Computed values

We ran r2SCAN meta-GGA on tetragonal Y2PdSb2 (P-4m2, no. 115) and found that its theoretical energy band gap is 0.00 eV. When Dy2ZrS5 (Pnma) is calculated with HSE06 hybrid DFT (remark: 4f levels left out), the theoretical energy band gap is 2.01 eV.